Computed values

| Crystal | Space group | Theory | Remark | Calculated E_g (direct) [eV] |
|---|---|---|---|---|
| InAgZr | F-43m | HSEsol | doubtful: the gap is so narrow that the bands may be crossed or inverted | 0.251 |